Calculated properties

r2SCAN run on Tl2MgRh3F12 (R-3m) finished: formation energy from the elements = -2.12 eV per atom
r2SCAN run on CePt₂Al₂ (P4/nmm) finished: formation energy from the elements = -1.17 eV per atom